Computed values

Pm-3m SrTiO3(100) on I41/a BaMoO4(001) | r2SCAN+rVV10 with HSE06 band edges | valence band discontinuity ΔEv (positive if higher in SrTiO3) 1.60 eV
WS2 on antimonene | r2SCAN+rVV10 | interlayer binding energy 13.6 meV Å⁻² | interlayer spacing 3.62 Å | interface dipole energy 0.0172 eV
AlF3(01-12) [R-3c]/PbSe(100) [Fm-3m] interface | r2SCAN+rVV10 | ideal work of separation 0.222 J/m2 | shortest interatomic distance across the interface 2.87 Å | interface dipole potential -0.189 eV
In2AsP(001) covered by ErAs | DFT-r2SCAN | interface energy per unit area 0.998 J/m2
corundum-type Al2O3(01−12)–Mo(110) interface | r2SCAN+rVV10 with HSE06 band edges | ΦBn 3.68 eV
P-3m1 PtTe2(0001) on P42/nmc ZrO2(101) | r2SCAN+rVV10 | shortest interatomic distance across the interface 2.95 Å | interface dipole potential -0.0871 eV
Nb(110) [Im-3m]/Nb3Te4(10-10) [P6_3/m] interface | r2SCAN+rVV10 | ideal work of separation 2.21 J/m2 | shortest interatomic distance across the interface 2.66 Å | CPD -0.00862 eV
MgO(100) [Fm-3m]/AlInAs2(001) [P-4m2] [zincblende (100)] interface | r2SCAN+rVV10 | ideal work of separation 0.650 J/m2 | shortest interatomic distance across the interface 2.30 Å | interface dipole potential -1.32 eV